Computed values

neutral K atom interacting with a neutral Xe atom in vacuum, lowest electronic state found, the interaction energy over the bare nuclei's repulsion by scalar-relativistic r2SCAN (remark: not checked against measurements) → screening function at r = 1.2 Å 0.00790, screening function at r = 1.3 Å 0.00616, screening function at r = 1.4 Å 0.00488, screening function at r = 1.5 Å 0.00388, screening function at r = 1.6 Å 0.00308, screening function at r = 1.8 Å 0.00193
an isolated pair of neutral Sr and La atoms, lowest electronic state found, the interaction energy over the bare nuclei's repulsion by scalar-relativistic r2SCAN (remark: not checked against measurements) → screening function at r = 0.8 Å 0.0158, screening function at r = 0.9 Å 0.0114, screening function at r = 1 Å 0.00851